First-principles data

Calculations on Cl at a vacancy trap on the C sublattice of trigonal W2C [P-31m] (the lowest of the inequivalent C sites, Cl next to 6 W and 7 C) with r2SCAN meta-GGA yield a shortest Cl-W distance of 2.39 Å, a shortest Cl-C distance of 2.82 Å, a distance of Cl from the nearest ideal W site (an occupied one) of 1.89 Å and a distance of Cl from the nearest vacated C site of 1.9 Å.